Ta2Nb5 in C2/m was studied in DFT (r2SCAN), where its lattice constant a equals 9.891 Å, its lattice constant b equals 4.678 Å and its lattice constant c equals 5.481 Å. Within DFT (r2SCAN), the neutral W vacancy (V_W) (site 1 of 2) in NbW2TiO8 in Pmmm (supercell of 36 atoms) is found to have a mean outward shift of the defect site's first shell of neighbours of 0.158 Å and a largest shift of a host atom of 0.196 Å. The neutral Ni vacancy (V_Ni) in Ni3PdGeSi3 in R3 (supercell of 32 atoms) was studied in HSE12s (remark: doubtful: the average over energy may be far from the value at the Fermi level itself, and can even change the other way), where its density of states within about 0.4 eV of the Fermi level equals 0.267 states/eV per atom. Within DFT-PBEsol, Cu2Ag2Ba2Se3S in Cm (remark: doubtful) is found to have a mean electron mass of 0.46 m_e. Within r2SCAN+D3(BJ), InBi2Sb3Te9 in P3m1 is found to have a theoretical widest gap near the Fermi level of 0.249 eV and a theoretical gap between filled and empty levels of 0.249 eV. Within PBEsol+SOC, a Ta substitutional on Zr (Ta_Zr) in ZrMgF6 in Fm-3m (sublattice concentration 1/4) is found to have a net spin moment of the cell of 0.990 μB, a largest spin moment on one atom of 0.764 μB and a largest orbital moment on one atom, in size of 0.703 μB. Within rMS-RPBEl, Ir substituting for Pt in Fe2Pt in Fd-3m (1 in 8) (remark: doubtful) is found to have a net spin moment of the cell of 46.7 μB. Within DFT-PBEsol, a (001)-oriented surface of TaScO4 in P2_1 (t_film = 5.1 Å) is found to have an ionization energy of 4.60 eV.